{"compound": "Li6ZnO4", "space_group": "P42/nmc, #137", "method": "PBEsol+U", "mean atomic volume [Å3/atom]": 9.1}
{"compound": "Al3PAs2", "space_group": "I-4m2, #119", "method": "HSE06@PBE", "computed direct band gap [eV]": 2.506}